Simulation summary

Compound & Symmetry & Method & net magnetic moment μ [μB/atom] \\
\hline
Na$_{2}$WTcO$_{6}$ & No. 2 & r2SCAN+U & 0.00 \\